Simulation summary

ordered Hf0.75Ti0.25C [Cmmm, no. 65] was studied in DFT (r2SCAN), where its colour CIELAB (L*) equals 72, its colour CIELAB (a*) equals 1, its colour CIELAB (b*) equals 3 and its colour CIELAB (C*) equals 4.

YScMg14 [P4/mmm] was studied in DFT (r2SCAN), where its colour CIELAB (L*) equals 89, its colour CIELAB (a*) equals 2, its colour CIELAB (b*) equals 3 and its colour CIELAB (C*) equals 4.

Mo4 Nb2 V1 W2 [C2/m, no. 12] was studied in DFT (r2SCAN), where its colour CIELAB (L*) equals 81, its colour CIELAB (a*) equals 1, its colour CIELAB (b*) equals 0.00 and its colour CIELAB (C*) equals 1.

Ba3 C2 N4 [Immm, no. 71] was studied in DFT (r2SCAN), where its colour CIELAB (L*) equals 64, its colour CIELAB (a*) equals -2, its colour CIELAB (b*) equals 15 and its colour CIELAB (C*) equals 15.

Within DFT (r2SCAN), Ba1 Pd2 Zn1 [Pmmn, no. 59] is found to have a colour CIELAB (L*) of 75, a colour CIELAB (a*) of 3, a colour CIELAB (b*) of 7 and a colour CIELAB (C*) of 8.

Within DFT (r2SCAN), CaRh3Zn2 [P6/mmm] is found to have a colour CIELAB (L*) of 86, a colour CIELAB (a*) of -1, a colour CIELAB (b*) of 7 and a colour CIELAB (C*) of 7.

Ag1 Au1 P2 Sr2 [P-6m2, no. 187] was studied in DFT (r2SCAN), where its colour CIELAB (L*) equals 72, its colour CIELAB (a*) equals -7, its colour CIELAB (b*) equals -3 and its colour CIELAB (C*) equals 8.

Within DFT (r2SCAN), Al9 Ba1 Ir2 [P6/mmm, no. 191] is found to have a colour CIELAB (L*) of 81, a colour CIELAB (a*) of -4, a colour CIELAB (b*) of 1 and a colour CIELAB (C*) of 5.

Within DFT (r2SCAN), As2 Ba2 Cu1 Ni1 [P-6m2, no. 187] is found to have a colour CIELAB (L*) of 65, a colour CIELAB (a*) of -4, a colour CIELAB (b*) of 9 and a colour CIELAB (C*) of 10.

Ge1 Ir1 Sr2 [Amm2, no. 38] was studied in DFT (r2SCAN), where its colour CIELAB (L*) equals 76, its colour CIELAB (a*) equals 4, its colour CIELAB (b*) equals -1 and its colour CIELAB (C*) equals 4.

Al3 Nb2 [Fdd2, no. 43] was studied in DFT (r2SCAN), where its colour CIELAB (L*) equals 75, its colour CIELAB (a*) equals 1, its colour CIELAB (b*) equals -1 and its colour CIELAB (C*) equals 1.

Cu3Au-type Mn3Ge was studied in DFT (r2SCAN), where its colour CIELAB (L*) equals 79, its colour CIELAB (a*) equals -4, its colour CIELAB (b*) equals 4 and its colour CIELAB (C*) equals 6.

Within DFT (r2SCAN), Co1 Pd1 Ti1 Zr1 [P4mm, no. 99] is found to have a colour CIELAB (L*) of 76, a colour CIELAB (a*) of 4, a colour CIELAB (b*) of 2 and a colour CIELAB (C*) of 5.

Al8 Sc3 Y1 [R3m, no. 160] was studied in DFT (r2SCAN), where its colour CIELAB (L*) equals 84, its colour CIELAB (a*) equals -2, its colour CIELAB (b*) equals 8 and its colour CIELAB (C*) equals 8.

Within DFT (r2SCAN), B6 C3 Ce2 Sc1 [P6/mmm, no. 191] is found to have a colour CIELAB (L*) of 78, a colour CIELAB (a*) of -4, a colour CIELAB (b*) of 9 and a colour CIELAB (C*) of 10.

Bi1 Ga2 Hf5 [I4/mcm, no. 140] was studied in DFT (r2SCAN), where its colour CIELAB (L*) equals 73, its colour CIELAB (a*) equals 2, its colour CIELAB (b*) equals 3 and its colour CIELAB (C*) equals 3.

Within DFT (r2SCAN), palladium(II) selenide [P63/mmc, no. 194] is found to have a colour CIELAB (L*) of 90, a colour CIELAB (a*) of -5, a colour CIELAB (b*) of 16 and a colour CIELAB (C*) of 17.

Within DFT (r2SCAN), Al5 Cu2 Hf1 [I4/mmm, no. 139] is found to have a colour CIELAB (L*) of 81, a colour CIELAB (a*) of -3, a colour CIELAB (b*) of 2 and a colour CIELAB (C*) of 3.

Ba3 Pd4 Sn2 [C2/m, no. 12] was studied in DFT (r2SCAN), where its colour CIELAB (L*) equals 75, its colour CIELAB (a*) equals -4, its colour CIELAB (b*) equals 8 and its colour CIELAB (C*) equals 9.

Within r²SCAN+rVV10, Sb3 Sr1 [C2/m, no. 12] is found to have a colour CIELAB (L*) of 76, a colour CIELAB (a*) of -1, a colour CIELAB (b*) of -2 and a colour CIELAB (C*) of 2.

Ag5 Ba2 Pt5 [Pmmm, no. 47] was studied in DFT (r2SCAN), where its colour CIELAB (L*) equals 79, its colour CIELAB (a*) equals 0.00, its colour CIELAB (b*) equals 2 and its colour CIELAB (C*) equals 2.

Within DFT (r2SCAN), Ag1 Au6 Sb1 [Fmmm, no. 69] is found to have a colour CIELAB (L*) of 86, a colour CIELAB (a*) of 1, a colour CIELAB (b*) of 6 and a colour CIELAB (C*) of 6.

SrCaLa2Ni [P4/mmm] was studied in DFT (r2SCAN), where its colour CIELAB (L*) equals 81, its colour CIELAB (a*) equals 1, its colour CIELAB (b*) equals 6 and its colour CIELAB (C*) equals 6.

Within DFT (r2SCAN), Ag1 Ga2 Sc3 [P-3m1, no. 164] is found to have a colour CIELAB (L*) of 76, a colour CIELAB (a*) of 1, a colour CIELAB (b*) of 0.00 and a colour CIELAB (C*) of 1.

Within DFT (r2SCAN), Hf1 In2 [Cmcm, no. 63] is found to have a colour CIELAB (L*) of 79, a colour CIELAB (a*) of 0.00, a colour CIELAB (b*) of -2 and a colour CIELAB (C*) of 2.

Within DFT (r2SCAN), Mg3 Pt4 Ti1 [P4/mmm, no. 123] is found to have a colour CIELAB (L*) of 82, a colour CIELAB (a*) of 3, a colour CIELAB (b*) of 3 and a colour CIELAB (C*) of 4.

Within DFT (r2SCAN), Ga3 Ru4 Sc2 [C2/m, no. 12] is found to have a colour CIELAB (L*) of 76, a colour CIELAB (a*) of 0.00, a colour CIELAB (b*) of 1 and a colour CIELAB (C*) of 1.

Ag1 Au5 Zn1 [P4/mmm, no. 123] was studied in DFT (r2SCAN), where its colour CIELAB (L*) equals 94, its colour CIELAB (a*) equals -5, its colour CIELAB (b*) equals 25 and its colour CIELAB (C*) equals 25.

Within DFT (r2SCAN), C15 CaPt2 [Fd-3m] is found to have a colour CIELAB (L*) of 80, a colour CIELAB (a*) of 0.00, a colour CIELAB (b*) of 6 and a colour CIELAB (C*) of 6.

CaCoPt2Si2 [Cmmm] was studied in DFT (r2SCAN), where its colour CIELAB (L*) equals 77, its colour CIELAB (a*) equals 4, its colour CIELAB (b*) equals 6 and its colour CIELAB (C*) equals 7.

Ca1 La3 Pt3 [R-3, no. 148] was studied in DFT (r2SCAN), where its colour CIELAB (L*) equals 67, its colour CIELAB (a*) equals 15, its colour CIELAB (b*) equals 3 and its colour CIELAB (C*) equals 15.

Within DFT (r2SCAN), Bi3 In3 Zr10 [P-62m, no. 189] is found to have a colour CIELAB (L*) of 78, a colour CIELAB (a*) of -4, a colour CIELAB (b*) of 11 and a colour CIELAB (C*) of 12.